{"compound": "YN", "space_group": "P-6m2", "method": "B3PW91", "calculated band gap [eV]": 1.15, "measured": "YN (Fm-3m): band gap = 1.5 eV"}
{"compound": "cubic aluminium antimonide", "method": "GLLB-SC", "calculated band gap [eV]": 2.04, "measured": "band gap = 1.6 eV (sphalerite, 298 K)"}
{"compound": "TiZr2SiO8", "space_group": "Cmm2", "method": "TASK", "calculated band gap [eV]": 2.99}
{"compound": "rhombohedral GaO6Sc3", "space_group": "R3", "system": "at the lattice parameters of In3GaO6", "method": "PBE0", "calculated band gap [eV]": 6.55}